RuLa₃Br₃ in I4₁32
functional: r2SCAN+rVV10
ε2 at 3 eV excluding the intraband (Drude) term: 6.0
ε2 at 5 eV excluding the intraband (Drude) term: 5.8

ordered Mg₀.₅Hg₀.₅Se in Cm
functional: r2SCAN with spin–orbit coupling
bandgap (r2SCAN, SOC included): 1.00 eV

FeLa₂ in C2/m
functional: r2SCAN meta-GGA
net spin moment: 0.6 μB per atom

Ni₂MnLa₂ in Immm
functional: r2SCAN meta-GGA
E_f: -0.2 eV per atom

LiMnFeF6 in P321
functional: r2SCAN+U
B/G: 2.12
longitudinal wave speed cL: 5.96 km s⁻¹
transverse elastic wave velocity vt: 3.21 km s⁻¹
mean sound speed: 3.58 km s⁻¹
ΘD: 477 K
minimum lattice thermal conductivity: 1.4 W/m·K

Cu₇BaK₃S₆ in C2/m
functional: r2SCAN meta-GGA
bulk elastic modulus: 41 GPa

Ba3(SH)4S in P-3m1
functional: r2SCAN+rVV10
average net Bader charge per Ba atom: 1.52 e
average net Bader charge per H atom: -0.03 e
average net Bader charge per S atom: -0.89 e

Hg₂Mg₂OF₆ in Fd-3m
functional: r2SCAN meta-GGA
shortest Mg–F distance: 1.96 angstrom
shortest Hg–O distance: 2.23 angstrom

ordered Ti₂Ga₂.₅Al₀.₅ in P4/m
functional: r2SCAN meta-GGA
mean atomic volume: 16 A^3/atom

Fe₂Mn₃ in P4₁32
functional: r2SCAN meta-GGA
mean atomic volume: 13 A^3/atom

Sr4ZnGa3 in Imm2
functional: r2SCAN meta-GGA
mean atoms-in-molecules (AIM) basin volume for Sr: 23.7 Å3
mean atoms-in-molecules (AIM) basin volume for Zn: 36.8 Å3
mean atoms-in-molecules (AIM) basin volume for Ga: 39.1 Å3

Pt2CrAl in P4/mmm
functional: r2SCAN meta-GGA
D(EF): 0.26 per eV per atom

Ni₂AgS₄ in Fd-3m
functional: HSE06 hybrid DFT
theoretical energy gap: 0.0 eV

C₂H₁₂F₆N₂Si in Pnnm
functional: HSE06 hybrid DFT
theoretical smallest direct gap: 9.38 eV
theoretical Eg (with SOC): 9.29 eV

GaMoF6 in R-3
functional: r2SCAN+U
me* (DOS): 2.0 m0
effective DOS Nc (T = 300 K): 7e+19 cm^-3
CB1–CB2 separation within the CBM spin channel: 0.98 eV
energy distance to the bottom of the conduction band of opposite spin: 0.30 eV
effective mass of holes: 21 m0
hole DOS mass mdh: 18 m0

Ti3Nb2Rh in Cmmm
functional: r2SCAN meta-GGA
mean atoms-in-molecules (AIM) basin volume for Ti: 11.3 Å3
mean atoms-in-molecules (AIM) basin volume for Nb: 21.1 Å3
mean atoms-in-molecules (AIM) basin volume for Rh: 22.1 Å3

Zn₂Ni₉Co in P4/mmm
functional: r2SCAN meta-GGA
volume-normalized absorption cross section of a small nanosphere in water (400–700 nm): 16 μm²/μm³
volume-normalized absorption cross section of a small nanosphere in water (700–1350 nm): 3.1 μm²/μm³

Pt₂Pd₂Ca₂As₃ in I-4m2
functional: r2SCAN meta-GGA
mean atoms-in-molecules (AIM) basin volume for Ca: 13.6 Å3
mean atoms-in-molecules (AIM) basin volume for Pd: 19.3 Å3
mean atoms-in-molecules (AIM) basin volume for Pt: 27.0 Å3
mean atoms-in-molecules (AIM) basin volume for As: 19.2 Å3

Au₂Y₃Ca in Pmc2₁
functional: r2SCAN meta-GGA
Ca 3d contribution to N(EF) in states per eV per Ca atom: 0.67
Y 4d contribution to N(EF) in states per eV per Y atom: 1.02
Au 5d contribution to N(EF) in states per eV per Au atom: 0.058

NpBi₂Tl₂S₆ in C2/m
functional: r2SCAN+rVV10
effective mass of electrons: 5.10 m0

Cu5AgAl2 in Pbam
functional: r2SCAN meta-GGA
Cu 3d contribution to N(EF) in states per eV per Cu atom: 0.092
Ag 4d contribution to N(EF) in states per eV per Ag atom: 0.060
Al 3p contribution to N(EF) in states per eV per Al atom: 0.51

MoMg₂Li₃O₆ in C2/m
functional: r2SCAN+U shifted to the HSE06 gap
theoretical absorption threshold measured from the band-gap energy: 0.06 eV
lowest photon energy with direct absorption coefficient α_dir ≥ 10 μm⁻¹: 3.99 eV
589 nm absorption coefficient due to k-conserving transitions: 5.7 per μm
ideal solar cell efficiency for a 0.5 μm thick absorber with direct absorption only: 11.6 %

V2IrC in R-3m
functional: r2SCAN meta-GGA
hyperbolic window width: 0.00 eV
⟨ε2^inter⟩ (800–2500 nm): 48

ScAgCsCl₅ in C2/c
functional: HSE06 hybrid DFT
theoretical energy gap: 4.2 eV